Computed values

| Crystal | Space group | Case | Theory | Remark | Result |
|---|---|---|---|---|---|
| Ta2W3Mo4 | P-3m1 | Fe substituting for Mo (next to 1 Mo, 3 Ta and 4 W), 1 in 16 | r2SCAN meta-GGA | doubtful | net spin magnetic moment per cell 2.077 μB |
| ZnPS₃ | - | neutral P monovacancy (VP) in a sheet, 30-atom cell | DFT-LDA | - | net spin magnetic moment per cell 1 μB; largest local magnetic moment (spin contribution) 0.252 μB |
| InAlAsSb | P3m1 | neutral Al on the Sb site (AlSb), 36-atom cell | DFT-LDA | doubtful | net spin magnetic moment per cell 0.267 μB; largest local magnetic moment (spin contribution) 0.031 μB |
| c-BN | - | Co on the B site (CoB), 6.25% Co | r2SCAN+rVV10 | - | net spin magnetic moment per cell 2 μB; largest local magnetic moment (spin contribution) 1.548 μB |